First-principles data

LAK on r²SCAN geometries gives β-Ga2O3 (C2/m) with Nb on 1.67% of the Ga sites (6.3×10²⁰ cm⁻³) (periodic array of neutral dopants, site beside 6 O, at the undoped r2SCAN lattice, site symmetry m, no spin-orbit coupling) (remark: the same calculation in HSE06 missed its lab check; dopant states pin the Fermi level, so the carrier count is an estimate) a Fermi energy E_F above the valence-band maximum (VBM) of 3.979 eV, an upward shift of the absorption onset energy of 0.737 eV, an optical m* for n-type carriers of 0.396 m_e and an ω_p (unscreened) of 1.28 eV.
DFT-r2SCAN gives GaP (space group F-43m) doped with S to 1.5×10²¹ cm⁻³ (6.25% substitution of P) (periodic array of neutral dopants, at the undoped r2SCAN lattice, no spin-orbit coupling) (remark: the same calculation in HSE06 missed its lab check; the sampled k-points may miss some valleys) a Fermi energy E_F above the valence-band maximum (VBM) of 2.176 eV, an optical m* for n-type carriers of 0.411 m_e and an ω_p (unscreened) of 2.27 eV.
LAK on r²SCAN geometries predicts that Zn2SnO4 (P4122) doped to 3.1×10²¹ cm⁻³ with Ta on the Sn sublattice (25% of sites) (periodic array of neutral dopants, at the undoped r2SCAN lattice, no spin-orbit coupling) (remark: the same calculation in HSE06 missed its lab check; the Fermi level is uncertain) has a Fermi energy E_F above the valence-band maximum (VBM) of 4.238 eV and an upward shift of the absorption onset energy of 1.973 eV.
DFT-r2SCAN gives α-Ga2O3 (R-3c) with Sn on 3.12% of the Ga sites (1.3×10²¹ cm⁻³) (periodic array of neutral dopants, at the undoped r2SCAN lattice, no spin-orbit coupling) (remark: the same calculation in HSE06 missed its lab check) a Fermi energy E_F above the valence-band maximum (VBM) of 4.696 eV, an optical m* for n-type carriers of 0.445 m_e and an ω_p (unscreened) of 2.00 eV.
LAK on r²SCAN geometries gives ZnTe (space group F-43m) doped with Br to 1.1×10²¹ cm⁻³ (6.25% substitution of Te) (periodic array of neutral dopants, at the undoped r2SCAN+rVV10 lattice, no spin-orbit coupling) (remark: the same calculation in HSE06 missed its lab check; the Fermi level is uncertain; the sampled k-points may miss some valleys) a Fermi energy E_F above the valence-band maximum (VBM) of 2.646 eV and an upward shift of the absorption onset energy of 0.576 eV.
DFT-r2SCAN gives Cl-substituted ZnTe (F-43m, 1.56% Cl occupancy on the Te site, 2.8×10²⁰ cm⁻³) (periodic array of neutral dopants, at the undoped r2SCAN+rVV10 lattice, no spin-orbit coupling) (remark: the same calculation in HSE06 missed its lab check; the Fermi level is uncertain; the sampled k-points may miss some valleys) a Fermi energy E_F above the valence-band maximum (VBM) of 2.335 eV and an upward shift of the absorption onset energy of 0.522 eV.
TASK on r²SCAN geometries predicts that Si-doped InN (P63mc, 1.39% of In sites substituted, 4.5×10²⁰ cm⁻³) (periodic array of neutral dopants, at the undoped r2SCAN lattice, no spin-orbit coupling) (remark: the same calculation in HSE06 missed its lab check) has a Fermi energy E_F above the valence-band maximum (VBM) of 1.740 eV, an upward shift of the absorption onset energy of 1.262 eV, an optical m* for n-type carriers of 0.310 m_e and an ω_p (unscreened) of 1.41 eV.
DFT-r2SCAN predicts that rutile GeO2 (P42/mnm) with H on 2.08% of the O sites (1.5×10²¹ cm⁻³) (periodic array of neutral dopants, at the undoped r2SCAN lattice, no spin-orbit coupling) (remark: the same calculation in HSE06 missed its lab check; the Fermi level is uncertain) has a Fermi energy E_F above the valence-band maximum (VBM) of 3.589 eV and an upward shift of the absorption onset energy of 1.372 eV.